Crystal	Symmetry	Method	Remark	Result
double perovskite Ca2FeOsO6	-	r2SCAN	-	magnetisation μ0M 0.21 T
Ti2Sn	P6_3/mmc	r²SCAN+rVV10	the magnetic order is undecided	magnetisation μ0M 0.01 T; absolute spin polarisation at the Fermi level 3 %
TaVO4	I4_1md	r2SCAN	-	magnetisation μ0M 0.35 T; FM stabilisation energy against the most favourable competing order 9 meV per magnetic atom
alpha-Fe2SiO4	-	r²SCAN+U	-	magnetisation μ0M 0.00 T; FM stabilisation energy against the most favourable competing order -15 meV per magnetic atom